Simulation summary

Formula & Symmetry & Functional & Remark & Formation energy [eV atom⁻¹] \\
\hline
double perovskite LiLa2NbO6 & - & SevenNet-l3i5+D3(BJ) (machine-learned potential) & - & -3.10 \\
orthorhombic ordered Cs0.5Rb0.5Au & Amm2, No. 38 & r²SCAN & - & -0.35 \\
monoclinic Fr8Hg2As3P & Pm, No. 6 & r2SCAN+D4+SOC & doubtful: it includes the strain energy of another functional's geometry & -0.51 \\
hexagonal BaAgHgGa3 & P6_3/mmc, No. 194 & r2SCAN-L & doubtful: it includes the strain energy of another functional's geometry & -0.21 \\